First-principles data

monoclinic AgBr4IPb2 in No. 12 was studied in r2SCAN+rVV10, where its valence-band separation Ev1 − Ev2 equals 0.02 eV.

langbeinite-type Mg2Mo3O12Tl2 was studied in r2SCAN, where its valence-band separation Ev1 − Ev2 equals 0.00 eV.

triclinic C18H9Cl2N3O3 in No. 2 was studied in r2SCAN+rVV10, where its valence-band separation Ev1 − Ev2 equals 0.03 eV.

tetragonal BeGe2N4Zn in No. 82 was studied in r2SCAN, where its valence-band separation Ev1 − Ev2 equals 0.00 eV.

Within r2SCAN, cubic PdSSn in No. 198 is found to have a valence-band separation Ev1 − Ev2 of 0.20 eV.

tetragonal As2Zn3 in No. 137 was studied in r2SCAN, where its valence-band separation Ev1 − Ev2 equals 0.00 eV.

orthorhombic Au2CsKSe2 in No. 38 was studied in r2SCAN+rVV10, where its valence-band separation Ev1 − Ev2 equals 0.98 eV.

LiCaAs in Pnma was studied in r2SCAN, where its valence-band separation Ev1 − Ev2 equals 0.02 eV.